| Compound | Space group | System | Method | Remark | Result |
|---|---|---|---|---|---|
| isolated slab with 8 metal-atom layers built from bulk ferroelectric Pca21 HfO2 in the (111) orientation | - | polar axis along c, 4 O per surface replaced by 2 F each, per 45 Å² cell | r2SCAN+rVV10 | not checked against measurements | bulk energy of the parent phase with respect to monoclinic P21/c bulk 44.8 meV per cation; E_vac(P+ face) − E_vac(P− face) -2.36 eV; ionisation energy change ΔIE from the bare film (bulk band-edge reference, two-face average) 1.58 eV |
| stepped Ir(211) with one Ir atom at a depth of 4.6 Å replaced by Zn | - | - | rev-vdW-DF2 | - | Zn height above the topmost atoms of the clean surface -4.60 Å; off-site relaxation distance of zinc 0.01 Å; Zn–Ir nearest-neighbour distance 2.72 Å; q_Bader(Zn) 0.59 e; greatest distance moved by a host atom 0.03 Å |
| aqueous [TaOF3(OH)2]²⁻ | - | octahedral, singlet | B3LYP-D4/C-PCM with 12 explicit outer waters | - | average first-shell Ta–F distance 2.039 Å; average Ta–O(oxo) bond length 1.812 Å; mean Ta–O(hydroxido) bond length 1.991 Å; hydrogen-bond number NHB (donor: solute, acceptor: outer waters) 2; number of H-bonds accepted by the solute from the outer waters 8 |
| a-InGaO (In:Ga = 1:1) | - | Ga atom (bonded to 4 O at 1.82 to 1.84 Å), defect-free, melt-quenched sample 4 | HSE06 on r2SCAN geometries | such values missed their lab check; a learned potential made the glass; the sign means little, as η is near 1 | gallium-71 quadrupolar coupling C_Q -5.4 MHz |
| a-SiO2 | - | reaction Si-O + HCl → Si-Cl + H-O of one molecule with one Si-O bond, product of attack on a representative 1.62 Å Si–O bond, attacked Si initially coordinated by 4 O, leaving O by 2 Si at 140° to that bond | r2SCAN+rVV10 | a learned potential made the glass; the attacked bond doesn't fully break | Bader charge on Si at the site of attack 3.20 e; net Bader charge on the departing O -1.50 e; QTAIM charge of the molecule's Cl atom -0.75 e; net atomic charge of the transferred H from Bader analysis 0.68 e |
| splitting of CHCHCHCHCHC* into CHCHCHC* and C2H2* on Al-terminated γ-TiAl(110) | - | - | rev-vdW-DF2 | this method missed its lab check | intrinsic activation energy of the surface step, from the adsorbed reactant 0.95 eV |
| IGZO | P2/m, no. 10 | Sn_In-v_Zn associate, ordered-cation model, ground-state structure for each q | r²SCAN | not checked against measurements | P_min (q = -1, EF at VBM), lowest principal value of the elastic dipole tensor Pij (P > 0 for expansion) -6.4 eV; P2 (principal elastic dipole components ordered P1 ≤ P2 ≤ P3, positive = expansive), q = -1, EF = E_VBM -2.5 eV; maximum principal elastic dipole, charge -1, EF − E_VBM = 0 (positive for expansion) -2.0 eV |
| 4-atom tin nucleus on clean TiN(111) (Ti-terminated) | - | not reacted with the substrate | GGA-PBEsol | the same calculation in r2SCAN+rVV10 missed its lab check; includes a change of the slab's own moment; the slab's magnetism may be an artefact | energy of the heaped or upright form less the flat-lying form 0.88 eV |
| Ru at the Σ11 (332) symmetric tilt grain boundary about [1-10] in bcc Mo | - | Mo substitutional site, 3.8 Å off the boundary plane, 1 solute/0.93 nm² | r²SCAN | this method missed its lab check | energy change on moving the solute from a substitutional site in bulk Mo to the segregation site -0.22 eV |
| isolated Be⁰–Co⁰ atom pair | - | lowest electronic state located, positive if the negative end points away from Co | scalar-relativistic r2SCAN | - | μ(R = 0.35 Å) -1.85 D; μ(R = 0.4 Å) -2.13 D; μ(R = 0.45 Å) -2.35 D; μ(R = 0.5 Å) -2.54 D; μ(R = 0.6 Å) -2.89 D; μ(R = 0.7 Å) -3.02 D |
| 3C-SiC | F-43m | Ag on Si's site, neutral, 3 unpaired electrons | r2SCAN + T-matrix and Boltzmann transport | this method missed its lab check; leaves out scattering by the defect's spin or reorientation; may not be converged in the phonon mesh | lattice contribution to the thermal conductivity at 300 K with 1 × 10¹⁷ defects per cm³ 500 W/(m K); lattice component of the thermal conductivity at 300 K with 1 × 10¹⁸ defects per cm³ 476 W/(m K); lattice heat conductivity for 1 × 10¹⁹ defects per cubic centimeter at 300 K 390 W/(m K); κ_latt(300 K) at a defect concentration of 1×10²⁰ cm⁻³ 204 W/(m K) |
| corundum (alumina) | - | As_O defect, lowest-energy structure taken separately for each charge | r²SCAN | not checked against measurements | relaxation volume ΔV_rel of the -1 charge state, Fermi energy at the valence band edge 22.7 Å^3; relaxation volume for q = -1, EF at the CBM 14.8 Å^3; gradient of formation energy against tensile biaxial strain, (001) plane, charge -1, p-type limit (EF at VBM) -678 meV/%; dE_f/dε for uniaxial stress ∥ [100] (ε > 0 in tension, q = -1, EF = E_VBM, min. over orientations) -245 meV/%; formation energy change per unit tensile strain under [100] uniaxial stress, highest value over orientations, q = -1, EF at the valence band maximum -227 meV/% |
| Pt(111) slab with a single Ga-for-Pt substitution at 2.3 Å depth | - | - | r2SCAN+rVV10 on rescaled rev-vdW-DF2 geometries | the same calculation in rev-vdW-DF2 missed its lab check on pure metals | energy change on replacing one platinum atom with gallium drawn from gaseous GaH3 less 3/2 H2, the removed atom going to solid platinum -3.57 eV; segregation energy relative to the equivalent site 4.6 Å below the surface (negative if this site is favored) -0.11 eV |
| SiH3CH3_ad → SiH2CH3_ad + H_ad on δ-Ni2Si (100) (Ni-terminated, axes b < a < c) | - | - | harmonic transition-state theory on rev-vdW-DF2 | this method missed its lab check on barriers; it probably has a faster way to split | lg(k_fwd/s⁻¹) at 200 °C 11.6; lg(k_fwd/s⁻¹) at 300 °C 11.9; lg(k_fwd/s⁻¹) at 400 °C 12.1; log₁₀(k_−1/s⁻¹), reverse step, per site with θ = 1 for each reacting adsorbate, T = 300 °C 7.5; reactive sticking coefficient at 300 °C (log10) 0.0 |
| LiNbO3-type lithium tantalate | - | Sn_Ta defect | r²SCAN | - | unpaired-spin count for q = +3 0.0; unpaired-spin count for q = 0 1; unpaired-spin count for q = -1 0.0 |
| α-gallium nitride | - | W_i defect, charge +3, spin 1/2, about Cs symmetry, nucleus: Ga with 4 N at 1.86 to 2.12 Å and 1 Ga at 2.48 Å, 3.29 Å from the atom with the most spin, mean of 2 alike | PBEsol on HSE06 geometries | - | ⁶⁹Ga quadrupole coupling constant -38.9 MHz; integrated spin magnetization in the atom's Voronoi volume 0.010 electrons |
| relaxed-Si0.5Ge0.5(001)/SiO2 heterostructure | - | Si atom (bonded to 2 Si at 2.38 to 2.41 Å and 2 Ge at 2.41 Å; 1.9 Å into the Si0.5Ge0.5 from the interface) in a stack | HSE06 ΔSCF | atoms' shifts narrowly missed their lab check; one small model of the interface; the alloy is an ordered stand-in; the frozen core made Si's shifts 12% too large in test molecules | Si 2p chemical shift from the average binding energy in the bulk-like region of the Si0.5Ge0.5 0.13 eV |
| Al-substituted polar orthorhombic ZrO2 with Al on 6.25% of cation sites and 1.56% of the O sites vacant to compensate it | - | (111) film, -1% biaxial strain, Zr30Al2O63 SQS cell, single domain, axis 1 = long axis, axis 3 ∥ P (fluorite reference) | r2SCAN+rVV10 | not checked against measurements; the polar phase is strongly distorted | piezoelectric tensor element e31 -0.40 C/m²; piezoelectric tensor element e32 -2.51 C/m²; piezoelectric tensor element e15 0.12 C/m²; piezoelectric tensor element e24 1.07 C/m² |
| AlN with 8.33% cation-site B doping in the layered-hexagonal (h-BN-type) phase, layers held planar | - | epitaxially strained to the (0001) plane of the wurtzite phase at -2% biaxial strain, single Al44B4N48 SQS | HSE06 on r2SCAN+rVV10 geometries | not checked against measurements | valence band offset (this phase's VBM minus the wurtzite film's, aligned on the anions) 0.86 eV; CBM relative to the wurtzite film's CBM (anion-aligned) 0.00 eV |
| amorphous In-Zn oxide (In:Zn = 1:5) | - | Zn atom (bonded to 4 O; 3.46 Å from the defect) at an O vacancy (charge 0; the missing O was bonded to 4 Zn; nearest metals Zn at 1.5 Å, Zn at 1.8 Å, Zn at 2.0 Å, Zn at 2.4 Å and Zn at 3.2 Å) | HSE06 on r2SCAN geometries | such values missed their lab check; a learned potential made the glass | ⁶⁷Zn C_Q -18.9 MHz |
| an adlayer of N(CH3)2 on Si/Ti-terminated Ti5Si3(0001) | - | 1.44 nm² cell | rev-vdW-DF2 | not checked against measurements; a forced packing, past saturation | coverage-dependent average formation energy per adsorbate, θ = 6.3 nm⁻², relative to CH4, NH3 and H2 in the gas phase 1.51 eV |
| one I atom replacing one Al atom 1.1 Å under the Al-terminated (110) face of Al3Ti | - | I moves off-site on relaxation | BEEF-vdW on rescaled rev-vdW-DF2 geometries | the same calculation in rev-vdW-DF2 missed its lab check on pure metals | substitutional formation energy E_f (μ_I from gaseous HI minus 1/2 H2, μ_Al from bulk solid Al) 0.64 eV; segregation energy relative to the equivalent site 4.0 Å below the surface (negative if this site is favored) -1.92 eV |
| isolated Ne⁰–Au⁰ atom pair | - | minimum-energy electronic state among those found | scalar-relativistic r2SCAN | - | HOMO level at 0.6 Å separation -4.33 eV; HOMO level at 0.7 Å separation -4.37 eV; HOMO level at 0.8 Å separation -3.41 eV; HOMO level at 0.9 Å separation -2.80 eV; HOMO level at 1 Å separation -2.44 eV; HOMO level at 1.1 Å separation -2.24 eV |
| SiGe (F-43m) with Sb on 3.12% of the Ge sites (7.3×10²⁰ cm⁻³) | - | ordered alloy, periodic array of neutral dopants, at the undoped r2SCAN lattice, no spin-orbit coupling | HSE06 on r2SCAN geometries | not checked against measurements | Fermi level position above the CBM (pristine host, same electron density, compensating jellium) 0.244 eV |